Ni2CuSn (space group I4/mmm), (001) in-plane biaxial strain of -1%; DFT (r2SCAN); density of states within about 0.2 eV of the Fermi energy: 0.510 states/eV per atom; avg. Fermi velocity vF: 5.531 10⁵ m/s; energy difference ΔE with respect to the unstrained lattice: 0.220 meV/atom; half-trace of the in-plane stress tensor (compression negative): -0.877 GPa
Mg5SSe4 (space group R3m); r2SCAN-L; hole effective mass (harmonic mean over directions): 0.744 m0